Calculated properties

Crystal	Method	Remark	Energy of substitutional Ag above the most favourable Ag configuration there [eV]	ΔE(Ag_Ru–V_Ru) vs. the lowest-energy Ag configuration there [eV]
grain-boundary diffusion of Ag along the (10-11)[1-210] symmetric tilt boundary of hcp Ru	PBEsol	the same calculation in r2SCAN missed its lab check	0.00	1.64